{"formula": "a-Si₃N₄ slab terminated by NH₂ (4.3 nm⁻²) and NH (4.3 nm⁻²)", "case": "reaction [C5HF6O2]* + RuO4 → [C5HF6O2]O2RuO2* at a full inhibitor layer of hexafluoroacetylacetone (enol) (bound by Hhfac + NH2* → C5HO2F6* + NH3; 1.7 per nm²), less one molecule per cell,, 1.16 nm² periodic slab model", "xc": "r²SCAN+rVV10", "remark": "one patch of a glass that a learned potential made; the slab has a lower form", "shorter reacting C–O bond distance at the saddle point [angstrom]": 1.91, "longer of the two reacting C-O distances at the TS [angstrom]": 2.17}
{"formula": "Si₃N₄/Al₀.₂₅Ga₀.₇₅N structure with polar interfaces", "case": "N atom (bonded to 1 N at 1.61 Å and 2 Si at 1.69 to 1.78 Å; 0.0 Å from the defect's centre; 3.5 Å into the amorphous Si3N4 from the interface at the metal face (0001) of Al0.25Ga0.75N) at an N dangling bond (backed by two Si) (charge +1; 3.5 Å into the amorphous Si3N4 from the interface at the metal face (0001) of Al0.25Ga0.75N) in a stack", "xc": "HSE06 ΔSCF", "remark": "atoms' shifts narrowly missed their lab check; one small model of the interface; includes this model's interface dipole", "N 1s binding energy minus its average over interior sites of the Al₀.₂₅Ga₀.₇₅N without the defect [eV]": 1.59}
{"formula": "oxygen vacancy near the a-HfO₂/a-In₃GaZn₂O₈ interface", "case": "1.2 Å into the amorphous In3GaZn2O8 from interface 1, total charge +1, reaction: H in the O vacancy → the vacancy + H on a nearby anion", "xc": "r²SCAN + transition-state theory with a kT/h prefactor", "remark": "one path at one site in one model; the products have a lower arrangement; not checked against measurements", "log10 k_−1 (k_−1 in s⁻¹, reverse step, ZPE-corrected) at 125 °C": 6.8, "log10 k_−1 (k_−1 in s⁻¹, reverse step, ZPE-corrected) at 400 °C": 9.6}
{"formula": "two-atom system of uncharged C and O in free space", "case": "lowest electronic state found, classical scattering, repulsive part of the potential, vs. center-of-mass energy", "xc": "scalar-relativistic r²SCAN", "remark": "not checked against measurements", "momentum transfer cross-section σmt at a collision energy of 100 eV [Å²]": 1.10, "momentum transfer cross-section σmt at a collision energy of 300 eV [Å²]": 0.623, "momentum transfer cross-section σmt at a collision energy of 1000 eV [Å²]": 0.230, "momentum transfer cross-section σmt at a collision energy of 3000 eV [Å²]": 0.0758}
{"formula": "Al-terminated θ-CuAl2(100) roughened by 0.5 monolayer of its own atoms on random lattice sites", "case": "averaged over 2 configurations, as-cleaved spacing of 1.09 Å between the top layer and the next (Al) layer, 115 Å² surface cell", "xc": "DFT-r2SCAN", "remark": "not checked against measurements; the bare face reconstructs in this cell", "k∥-conserving fraction of electron reflection": 0.43, "fraction of electron reflection that is interband": 0.48}
{"formula": "WO₂F/W(110)", "xc": "detailed balance with unit sticking on r²SCAN+rVV10//rev-vdW-DF2", "remark": "the same calculation in rev-vdW-DF2 missed its lab check on binding energies", "log₁₀ of the desorption rate coefficient in s⁻¹ at 200 °C": -41.1, "log₁₀ of the desorption rate coefficient in s⁻¹ at 300 °C": -30.7, "log₁₀ of the desorption rate coefficient in s⁻¹ at 400 °C": -23.5}
{"formula": "BaMg₂Sn₂", "sg": "No. 129", "case": "structure optimized with r2SCAN", "xc": "LAK + Boltzmann transport with a constant relaxation time", "remark": "the same calculation in r2SCAN missed its lab check on Hall coefficients for a constant mean free path; a component's sign depends on the scattering that is assumed; may not be converged; so anisotropic that a polycrystal's value can lie far from the mean", "initial slope dρ_H/dB of the ordinary Hall resistivity for B ∥ a at 295 K (negative if electron-like) [×10⁻¹⁰ m³/C]": 16.4, "low-field ordinary RH (295 K, H ∥ c) [×10⁻¹⁰ m³/C]": 0.101, "ordinary Hall effect (OHE) coefficient averaged over orientations at 295 K (weak field, negative for electrons) [×10⁻¹⁰ m³/C]": 11.0}
{"formula": "elementary step SiHI* + * → SiH* + I* on Mo(321)", "xc": "rev-vdW-DF2", "remark": "the saddle is mainly another motion than the bond's breaking", "silicon-iodine distance in the activated complex (bond being broken) [angstrom]": 2.54, "magnitude of the TS imaginary frequency with the slab atoms held fixed [cm^-1]": 27, "net atomic Bader charges summed over the adsorbate in the transition state [e]": -0.56, "zero-point energy correction to the forward activation energy [eV]": -0.01}
{"formula": "non-crystalline In–Ga–Zn oxide with [In]:[Ga]:[Zn] = 4:2:3", "case": "Zn atom (with a share of the trapped electrons; neighbours O at 1.86, 2.00 and 2.21 Å; nearest metal In at 2.60 Å; 1.64 Å from the defect) at an O vacancy holding one H (charge -1; as H on metal; the missing O was bonded to 1 In, 1 Ga and 2 Zn; nearest metals Zn at 1.6 Å, In at 2.0 Å, In at 2.2 Å, Zn at 2.3 Å and Ga at 3.0 Å)", "xc": "LAK on r²SCAN geometries", "remark": "such values missed their lab check; a learned potential made the glass; it may ionize in a larger cell; metals trap two of the electrons, and in HSE06 such forms are almost never as stable as charge +1; the sign means little, as η is near 1", "QCC C_Q for Zn-67 [MHz]": -26.5, "electric field gradient asymmetry parameter": 0.94}
{"formula": "La_W in a-W₂N", "case": "mean across local environments, one per site", "xc": "DFT-r2SCAN", "remark": "not checked against measurements; a learned potential made the glass", "site-substitution energy against elemental bulk La and W [eV]": 2.00}
{"formula": "substitutional N at the O site in amorphous InGaZnO₄", "case": "charge 0, with N bonded to Ga at 1.99 Å, In at 2.12 Å, In at 2.18 Å, In at 2.52 Å", "xc": "DFT-r2SCAN", "remark": "a learned potential made the glass", "AIM charge q(N) of that atom [e]": -1.20}
{"formula": "Langmuir–Hinshelwood step acac(a) + NH₃(a) → Hacac(a) + NH₂(a) over Ru(10-15)", "case": "Hacac: acetylacetone (enol), acac: acetylacetonate", "xc": "harmonic transition-state theory on r²SCAN+rVV10//rev-vdW-DF2", "remark": "the same calculation in rev-vdW-DF2 missed its lab check on barriers", "log10(kf/s⁻¹) at 200 °C, per site at unit coverages": 2.9, "log10(kf/s⁻¹) at 300 °C, per site at unit coverages": 4.6, "log10(kf/s⁻¹) at 400 °C, per site at unit coverages": 5.7, "log10 of the reverse rate constant in s⁻¹ at 300 °C, per site at unit coverages": 5.7}
{"formula": "4H-SiC", "sg": "P63mc", "case": "interstitial Cu, 4H polytype, charge +1, atom: C with 4 Si at 1.85 to 1.99 Å and 1 Cu at 1.96 Å, 2.0 Å from the defect", "xc": "r²SCAN ΔSCF", "remark": "such values missed their lab check", "C 1s core-level shift relative to the same site in the perfect crystal [eV]": 0.87, "ΔEB(C 1s) relative to the perfect-crystal C site average [eV]": 0.90, "initial-state C 1s binding-energy shift with respect to the corresponding site in the pristine crystal [eV]": 1.07, "screening contribution to the C 1s binding-energy shift with respect to the corresponding site in the pristine crystal [eV]": -0.20}
{"formula": "interstitial O in amorphous In-Ga-Zn oxide (In:Ga:Zn = 10:1:1)", "case": "at a site where it rests at charge 0 as a peroxide ion, with O bonded to In at 2.24 Å, Ga at 2.26 Å, In at 2.27 Å, and O bonded to In at 2.14 Å, In at 2.29 Å, Fermi level at the conduction band minimum, against ½O2", "xc": "HISS", "remark": "a learned potential made the glass; not checked against measurements, and a related check on crystals missed; a single hole may be bound too weakly; one site in one model", "charged-state formation energy (q = -1) [eV]": 0.32}
{"formula": "otherwise H-passivated Si(110) surface", "case": "reaction SiH2CH3* → SiH* + CH4(g) (elimination from an adsorbed fragment; the group's CH3 leaves with one of its own H atoms) at two bonded surface atoms (Ge-SiH2CH3 and Ge-H), 1.25 nm² simulation cell", "xc": "RPBE//r²SCAN+rVV10", "remark": "not checked against measurements", "reaction energy ΔEr to the isolated products [eV]": 1.42, "ΔE_rxn (adsorbed products, before desorption) [eV]": 1.50, "ΔE_des of the gaseous product [eV]": -0.07}
{"formula": "amorphous In-Zn mixed oxide with a molar In-to-Zn ratio of 1:3", "case": "In atom (with a share of the trapped electrons; neighbours O at 2.17, 2.22, 2.26 and 2.49 Å; nearest metal Zn at 3.07 Å; 3.99 Å from the defect) at interstitial H (charge -1; as a hydroxyl; nearest metals Zn at 2.2 Å, In at 2.4 Å, Zn at 2.5 Å, In at 2.6 Å and Zn at 2.6 Å)", "xc": "HSE06 ΔSCF on r²SCAN geometries", "remark": "not checked against measurements; a learned potential made the glass; it may ionize in a larger cell; metals trap two of the electrons, and in HSE06 such forms are almost never as stable as charge +1; includes a lasting rearrangement of the glass; without the cell's charged background, about 0.2 eV higher per unit of positive charge", "core-electron binding energy shift ΔCEBE of In 3d from the In mean in the defect-free film [eV]": -0.78}
{"formula": "the reaction SiCl3OH* → SiCl3* + OH* on Ru/Si-terminated CsCl-type RuSi(110)", "xc": "r²SCAN+rVV10//rev-vdW-DF2", "remark": "the same calculation in rev-vdW-DF2 missed its lab check; DFT didn't follow the whole path", "activation energy (Ea) relative to the adsorbed reactant state [eV]": 0.84, "apparent activation energy relative to the gas-phase reactant [eV]": 0.12}
{"formula": "gas-phase dissociative ionization e⁻ + GeCp(OH) → GeCp⁺ + OH + 2 e⁻", "xc": "ωB97M-V//ωB97X-D3(BJ)", "remark": "not checked against measurements", "thermochemical threshold at 0 K [eV]": 9.29}
{"formula": "aqueous-phase conversion of [In(H₂O)₆]³⁺ to [In(SO₃)(H₂O)₅]⁺ by uptake of SO₃²⁻ and loss of H₂O", "case": "ligand, in any protonation state: sulfite", "xc": "PBE0-D3(BJ)/SMD//B3LYP-D4 with 12 explicit outer waters", "remark": "the same calculation in ωB97M-V/SMD missed its lab check; the method's mean absolute error on like measurements is 2.2 log units", "log stability constant (log₁₀ K) at 25 °C": 7.7}
{"formula": "Er-doped zinc-blende GaN (4.17% of cations replaced)", "case": "zero stress, one Ga₄₆Er₂N₄₈ special quasirandom structure (SQS)", "xc": "DFT (LDA)", "remark": "not checked against measurements", "lattice parameter a [angstrom]": 4.485}
{"formula": "bare RuAl(110) surface", "case": "S atom (bonded to 2 H, and to 2 Ru of the surface) of intact adsorbed H2S, areal coverage of 1.00 per square nanometer", "xc": "r²SCAN+rVV10", "remark": "at best metastable, as a reacted form is lower", "S–H bond length [angstrom]": 1.36, "S–Ru bond length to the surface [angstrom]": 2.31, "vertical position with respect to the top non-H surface atom prior to adsorption [angstrom]": 1.9}
{"formula": "an O vacancy with added H near the interface of nitrided SiO2 on the polar faces of 4H-SiC", "case": "0.9 Å into the amorphous SiO2 from interface 1, the Si face, (0001), of 4H-SiC against nitrided SiO2", "xc": "DFT-HSE06", "remark": "one site in one model; the passivant doesn't stay bonded at the defect; the defect moves or rebonds away from this site", "M_tot (spin) for charge state +2 [μ_B]": 1, "distance from the H atom to its nearest bonded neighbor, N, in the +2 charge state [angstrom]": 1.048, "IAO atomic charge of H for the defect in charge state +2 [e]": 0.30, "Hirshfeld spin population of the most spin-polarized atom, Si, charge state +2 [μ_B]": 0.53}
{"formula": "alpha-GaN", "case": "Fe at an interstitial site, charge +3, spin 5/2, about C3v symmetry, nucleus: Fe with 3 N at 1.94 Å and 6 Ga at 2.43 to 2.54 Å, part of the defect and with the most spin", "xc": "DD-PBE0 on HSE06 geometries", "remark": "transition-metal guests' couplings missed their lab check; the orbital term is left out, and may be large", "A_iso(⁵⁷Fe) [MHz]": -13.1, "anisotropic ⁵⁷Fe hyperfine coupling constant b (A∥ = a + 2b) [MHz]": -0.49}
{"formula": "reaction Ta((CH3)3CN)(N(CH3)2)3(g) + 2 SiH4(g) → TaSi2(s) + CH3C(CH2)CH3(g) + 2 CH3NCH2(g) + 2 HCN(g) + 15/2 H2(g)", "xc": "ωB97M-V with measured sublimation enthalpies and rev-vdW-DF2's formation energy of the solid", "remark": "this method missed its lab check", "reaction enthalpy ΔH at T = 298 K [eV]": 5.07}